First-principles data

| Crystal | Symmetry | Case | Theory | Remark | Result |
|---|---|---|---|---|---|
| ScMn2Al4 | I4/mmm, tetragonal | - | PBEsol | - | bulk modulus B 116 GPa |
| Pb2ZrHfO6 | P4mm, tetragonal | - | PBEsol | - | effective mass of electrons 0.32 m0 |
| Al5N3PAs | R3m, rhombohedral | external pressure of 15 GPa | LDA | - | density of states within about 0.2 eV of the Fermi energy 0.161 states/eV per atom |
| NbCoGe | Pnma, orthorhombic | - | PBEsol | - | density of states within about 0.4 eV of the Fermi energy 0.610 states/eV per atom |
| C8H6CrO4 | P-1, triclinic | - | DD-RSH-CAM | - | theoretical band-gap energy 6.0 eV |
| PbSn2ZnS4 | P2/m | - | N12 | - | density of states within about 0.2 eV of the Fermi energy 0.057 states/eV per atom |
| RbNaTa2O6 | Amm2, orthorhombic | - | SevenNet-0 (machine-learned potential) | without LO-TO splitting | maximum zone-center phonon frequency (no LO-TO splitting) 817 cm^-1 |
| Au2AgCu2Ga2 | C2/m, monoclinic | - | r2SCAN | - | volume per atom 15 Å³/atom |
| MgNi2Te3 | P6322, hexagonal | ε_biax = +1.6% in the (0001) plane | PBEsol+SOC | - | volume per atom 20 Å³/atom |
| KRuF2Cl2 | P4/mmm, tetragonal | - | mBEEF | - | net magnetization 0.2 Bohr magnetons per atom |
| FeCoB2 | Imma, orthorhombic | - | r2SCAN+rVV10 | - | density of states within about 0.2 eV of the Fermi energy 0.399 states/eV per atom; spin polarisation of the electronic states near the Fermi level -43.17 %; maximum site-projected spin moment 1.685 Bohr magnetons |
| Mo3Pt5 | Pmm2, orthorhombic | uniaxial strain ∥ [100]: +1.2% | r2SCAN | - | density of states within about 0.2 eV of the Fermi energy 0.823 states/eV per atom; strain energy per atom 1.472 meV per atom; uniaxial stress (tension positive) 2.582 GPa |